Calculated properties

orthorhombic NaCaVO4 in Cmcm
functional: HSE06
calculated smallest direct gap: 5.34 eV
calculated Eg^SOC: 5.31 eV

monoclinic KCeBr3 in C2/m
functional: HSE06
calculated smallest direct gap: 1.21 eV